Calculated properties

Task: estimate the the free ion's multiplets result for tetragonal CaEuAlO4 [I4mm].
Answer: 300 K effective moment of the f-block ion in the free-ion limit 3.1 μ_B

Q: What does PBE give for Cs4SbF [I41/a] (no spin)?
A: The enthalpy of formation is -1.08 eV per atom.